According to r2SCAN, Sc4Cu2In5 (P2/m) has a theoretical band gap of 0.00 eV.